Y2C (0001) [R-3m]/PbSe (111) [Fm-3m] Schottky contact, coincidence cell 4 by r2SCAN+rVV10 with HSE06 band edges (remark: this method failed a lab check: a barrier's change between two metals on one substrate) -> hole injection barrier 0.750 eV
amorphous HfO2/Mn3Zn interface by r2SCAN with HSE06 band edges (remark: a learned potential made the glass; doubtful) -> hole injection barrier 3.98 eV
amorphous ZrO2/Al3Lu interface by r2SCAN with HSE06 band edges (remark: a learned potential made the glass; doubtful) -> hole injection barrier 4.25 eV
P63/mmc Ti2AlN(0001) on F-43m InSb(111)A by r2SCAN+rVV10 with HSE06 band edges (remark: this method failed a lab check: a barrier's change between two metals on one substrate) -> hole injection barrier 0.0681 eV
4H-SiC with an amorphous ErScO3 overlayer by r2SCAN with hybrid band edges (remark: a learned potential made the glass; 4f levels left out) -> valence band offset of the semiconductor with respect to the insulator 2.49 eV
Cr on amorphous ZrO2 by r2SCAN with HSE06 band edges (remark: a learned potential made the glass; doubtful) -> hole injection barrier 3.83 eV
4H-SiC with an amorphous Er0.5Si0.5O1.5N0.17 overlayer by r2SCAN with hybrid band edges (remark: a learned potential made the glass; 4f levels left out) -> valence band offset of the semiconductor with respect to the insulator 1.66 eV
IrTl on amorphous HfO2 by r2SCAN with HSE06 band edges (remark: a learned potential made the glass; doubtful) -> hole injection barrier 3.81 eV
amorphous HfO2/Ir3Mg interface by r2SCAN with HSE06 band edges (remark: a learned potential made the glass; doubtful) -> hole injection barrier 3.77 eV
amorphous ZrO2/TaZr interface by r2SCAN with HSE06 band edges (remark: a learned potential made the glass; doubtful) -> hole injection barrier 4.11 eV
amorphous HfO2/Ir3Ti interface by r2SCAN with HSE06 band edges (remark: a learned potential made the glass; doubtful) -> hole injection barrier 3.45 eV
amorphous SiO2/NiSc interface by r2SCAN with HSE06 band edges (remark: a learned potential made the glass; doubtful) -> hole injection barrier 5.88 eV
4H-SiC with an amorphous HfO1.22N0.52 overlayer by r2SCAN with hybrid band edges (remark: a learned potential made the glass) -> valence band offset of the semiconductor with respect to the insulator 1.06 eV
GaN with an amorphous Al0.6Zn0.4O1.3 overlayer by r2SCAN with hybrid band edges (remark: a learned potential made the glass) -> valence band offset of the semiconductor with respect to the insulator 1.17 eV
amorphous Al2O3/CoSc interface by r2SCAN with HSE06 band edges (remark: a learned potential made the glass; doubtful) -> hole injection barrier 4.91 eV
amorphous Al2O3/LuZr interface by r2SCAN with HSE06 band edges (remark: a learned potential made the glass; doubtful) -> hole injection barrier 4.90 eV
NiSi (111) [Pnma]/PbSe (100) [Fm-3m] Schottky contact by r2SCAN+rVV10 with HSE06 band edges (remark: this method failed a lab check: a barrier's change between two metals on one substrate) -> hole injection barrier 0.420 eV
GaN with an amorphous Hf0.6Ta0.4O1.6N0.4 overlayer by r2SCAN with hybrid band edges (remark: a learned potential made the glass) -> valence band offset of the semiconductor with respect to the insulator 0.252 eV
amorphous HfSiO4/Sb interface by r2SCAN with HSE06 band edges (remark: a learned potential made the glass; doubtful) -> hole injection barrier 4.18 eV
amorphous Al2O3/Al3Si interface by r2SCAN with HSE06 band edges (remark: a learned potential made the glass; doubtful) -> hole injection barrier 4.75 eV
amorphous Y0.8Al0.2O1.5 on GaN by r2SCAN with hybrid band edges (remark: a learned potential made the glass) -> valence band offset of the semiconductor with respect to the insulator 1.09 eV
Ta (100) [Im-3m]/PbSe (100) [Fm-3m] Schottky contact by r2SCAN+rVV10 with HSE06 band edges (remark: this method failed a lab check: a barrier's change between two metals on one substrate) -> hole injection barrier 0.313 eV
Pt (100) [Fm-3m]/Bi2OS2 (001) [P4/nmm] Schottky contact by r2SCAN+rVV10 with HSE06 band edges (remark: this method failed a lab check: a barrier's change between two metals on one substrate) -> hole injection barrier 1.13 eV
amorphous ZrO2/InW interface by r2SCAN with HSE06 band edges (remark: a learned potential made the glass; doubtful) -> hole injection barrier 3.87 eV
Mo3Pt on amorphous SiO2 by r2SCAN with HSE06 band edges (remark: a learned potential made the glass; doubtful) -> hole injection barrier 4.95 eV
amorphous SiO2/Pt3Ba interface by r2SCAN with HSE06 band edges (remark: a learned potential made the glass; doubtful) -> hole injection barrier 6.12 eV
amorphous ZrO2/PbSi3 interface by r2SCAN with HSE06 band edges (remark: a learned potential made the glass; doubtful) -> hole injection barrier 3.90 eV
amorphous SiO2/CoSn interface by r2SCAN with HSE06 band edges (remark: a learned potential made the glass; doubtful) -> hole injection barrier 4.90 eV
single-layer Bi2Te3 contacted by TiN (100) by r2SCAN+rVV10 with HSE06 band edges (remark: this method failed a lab check: a barrier's change between two contacts, against spectra) -> hole injection barrier 1.61 eV
amorphous SiO2/AlNb interface by r2SCAN with HSE06 band edges (remark: a learned potential made the glass; doubtful) -> hole injection barrier 5.24 eV
4H-SiC with an amorphous YO1.09N0.27 overlayer by r2SCAN with hybrid band edges (remark: a learned potential made the glass) -> valence band offset of the semiconductor with respect to the insulator 0.979 eV
single-layer PbI2 contacted by Pd (100) by r2SCAN+rVV10 with HSE06 band edges (remark: the sheet didn't stay whole; this method failed a lab check: a barrier's change between two contacts, against spectra) -> hole injection barrier 1.63 eV